SiO₂ on (110) silicon, O vacancy (charge 0; 3.4 Å into the amorphous SiO2 from the interface; nearest its centre are Si at 1.2 Å, Si at 1.2 Å and O at 2.3 Å) in a stack; PBEsol on HSE06 geometries (remark: atoms' shifts narrowly missed their lab check; one small model of the interface); initial-state contribution to the defect-induced O 1s binding-energy shift of an atom 3.5 Å from the defect's center -0.10 eV; defect-induced initial-state Si 2p binding-energy shift averaged over 2 atoms 3.6 Å from the defect center 0.06 eV; initial-state contribution to the defect-induced O 1s binding-energy shift of an atom 3.7 Å from the defect's center -0.03 eV; initial-state contribution to the defect-induced Si 2p binding-energy shift of an atom 3.8 Å from the defect's center 0.07 eV; initial-state contribution to the defect-induced O 1s binding-energy shift of an atom 3.9 Å from the defect's center -0.02 eV; initial-state contribution to the defect-induced Si 2p binding-energy shift of an atom 3.9 Å from the defect's center 0.08 eV
TiN(001)/a-HfO₂/TiN(001) stack with 5.2 extra O atoms per nm², interstitial H (2.4 Å into the amorphous HfO2 from the electrode's outer plane; nearest its centre are H at 0.0 Å, O at 1.0 Å and O at 2.5 Å) in a stack; PBEsol on r2SCAN geometries (remark: atoms' shifts narrowly missed their lab check; one small model of the interface; the stack has a lower, rebuilt form); initial-state contribution to the defect-induced O 1s binding-energy shift of an atom 1.0 Å from the defect's center 0.57 eV; defect-induced initial-state O 1s binding-energy shift averaged over 2 atoms 2.5 Å from the defect center 0.06 eV; initial-state contribution to the defect-induced Ti 2p binding-energy shift of an atom 2.5 Å from the defect's center 0.52 eV; initial-state contribution to the defect-induced O 1s binding-energy shift of an atom 2.6 Å from the defect's center 0.07 eV; initial-state contribution to the defect-induced O 1s binding-energy shift of an atom 2.7 Å from the defect's center 0.07 eV; initial-state contribution to the defect-induced N 1s binding-energy shift of an atom 2.8 Å from the defect's center 0.10 eV
amorphous SiO₂ with a monoclinic HfO₂(001) overlayer, interstitial Hf (charge +2; 1.0 Å into the amorphous SiO2 from the interface; nearest its centre are Hf at 0.0 Å, O at 2.0 Å and O at 2.0 Å) in a stack; PBEsol on HSE06 geometries (remark: atoms' shifts narrowly missed their lab check; one small model of the interface; includes a wider rearrangement of the stack; atoms move off their sites); change in O 1s binding energy on introducing the defect (initial-state model, single-atom value, 3rd highest among 3 kinds of site 2.0 Å from the defect centre) 0.19 eV; initial-state contribution to the defect-induced O 1s binding-energy shift ΔEB of an individual atom 2.0 Å from the defect center (algebraically 2nd highest of 3 distinct shifts at that distance) 0.34 eV; defect-induced initial-state O 1s binding-energy shift for one atom 2.0 Å from the defect center (highest value among 3 site types at that distance) 0.67 eV; initial-state contribution to the defect-induced O 1s binding-energy shift of an atom 2.1 Å from the defect's center 0.29 eV; initial-state contribution to the defect-induced O 1s binding-energy shift of an atom 2.2 Å from the defect's center 1.33 eV; initial-state contribution to the defect-induced O 1s binding-energy shift of an atom 2.6 Å from the defect's center 1.89 eV